Simulation summary

Compound & Case & Functional & Electron affinity [eV] \\
\hline
Y$_{2}$Te$_{2}$Se & nanosheet, parallel-stacked bilayer, Te on top of Y & DFT-LDA & 5.27 \\